DFT results

compound	symmetry	system	functional	remark	result	measured
Fe2Co5Ni intermetallic	P4/mmm	-1% uniaxial strain along [001]	DFT (PBEsol)	-	magnetic moment 1.66 μ_B/atom	-
In2MgGeO6	P-6m2	-	PET-OMat-S (machine-learned potential)	-	volume 12.3 A^3/atom	-
α-MgCl2	R-3m	at 4 GPa	GW (G0W0@PBE)	-	calculated energy gap 8.21 eV	MgCl2 (R-3m) at ambient pressure: band gap 9.2 eV
ordered Hf0.5Ti0.5Se2	P-3m1	-	rev-vdW-DF2	-	density of states N(E) averaged over approximately EF ± 0.2 eV 0.215 states/eV per atom	-
Fe4Ba5CO13	Pm	-	PBE+U	-	unit-cell edge length a 9.220 Å; b-axis lattice constant 3.961 Å; lattice constant c 9.226 Å; interaxial angle β in the conventional cell 90.20 °	-
TaRu2Al intermetallic	P4/mmm	+5.4% shear strain between [100] and [001]	PET-OMat-S (machine-learned potential)	without LO-TO splitting	highest optical phonon frequency at Γ 358 cm^-1	-
SnGeSb4Te8	Cm	+2.4% biaxial strain in the (001) plane	DFT (PBEsol)	-	unit-cell edge length a 13.93 Å; b-axis lattice constant 6.177 Å; lattice constant c 12.15 Å; ρ 6.061 g/cm3; mean nearest-neighbour distance 2.882 Å; shortest Sn nearest-neighbour distance 2.890 Å	-
AlGa2PAs2	P3m1	-	r²SCAN+D3(BJ)	-	calculated energy gap 1.62 eV	-